Simulation summary

r2SCAN+U gives Ag3NiNbO5 in P-1 (remark: the magnetic order is undecided) a maximum local magnetic moment of 1.68 Bohr magnetons, a magnetisation μ0M of 0.00 T and a min(E_non-FM) − EFM of -1 meV per magnetic atom.
r2SCAN meta-GGA gives Sr5VSb4 in P-1 a volume of 36 Å3/atom.